Calculated properties

SevenNet-l3i5 (machine-learned potential) run on Ca4N2HBr in R-3m, No. 166 (remark: without LO-TO splitting) finished: highest optical phonon frequency at Γ = 858 cm⁻¹
PET-MAD-S 1.6 (machine-learned potential) run on Sr4BiBr5 in C2/m, No. 12 (remark: without LO-TO splitting) finished: highest optical phonon frequency at Γ = 152 cm⁻¹
MACE-MPA-0 (machine-learned potential) run on CuRu4Ni3 in P2/m (remark: without LO-TO splitting) finished: highest optical phonon frequency at Γ = 229 cm⁻¹
GGA-PBEsol run on Sr2LiO2I in R-3m, No. 166 (remark: without LO-TO splitting) finished: highest optical phonon frequency at Γ = 790 cm⁻¹
EAM (force field) run on PtCo2CuAl4 in R-3m, No. 166 (remark: without LO-TO splitting) finished: highest optical phonon frequency at Γ = 291 cm⁻¹
GGA-PBEsol run on Ag7Pt in C2/m (remark: without LO-TO splitting) finished: highest optical phonon frequency at Γ = 185 cm⁻¹
SevenNet-0 (machine-learned potential) run on AgCu2GaTe4 in I-42m (remark: without LO-TO splitting) finished: highest optical phonon frequency at Γ = 181 cm⁻¹
r2SCAN+D3(BJ) run on C6H8N2O2 in P21/c, at 3 GPa (remark: without LO-TO splitting) finished: highest optical phonon frequency at Γ = 3203 cm⁻¹